Calculated properties

DSH gives Cs2GeCl5Br in I4mm a calculated min. direct gap of 5.157 eV.

DFT-HSE06 gives zinc telluride in P4_2/mnm (strained +4.5% in shear between [110] and [001]) a strong-absorption onset (α = 10 μm⁻¹) of 3.356 eV, a reflectance (589 nm) of 22.76 %, an index of refraction n for 589 nm light of 2.825, an Im(ñ) at 589 nm of 0.004, an index of refraction n for 193 nm light of 2.142 and an Im(ñ) at 193 nm of 2.265. Experimentally, unstrained ZnTe (F-43m) has a refractive index of 3.1 (300 K, near band gap, long-wavelength side).

OFR2 predicts that TiMoGe in Pnma (2.5 GPa) has an electronic DOS in a window of about ±0.4 eV centered on the Fermi energy of 0.522 states/eV per atom.

rSCAN predicts that WCu3 in Fm-3m ((001) biaxial strain, ε = -3.6%) has an average electron speed at the Fermi level of 3.586 10⁵ m/s.